DFT results

Ti2TaCN2 [I4/mmm, #139]; r²SCAN; net moment: 0.00 μB per atom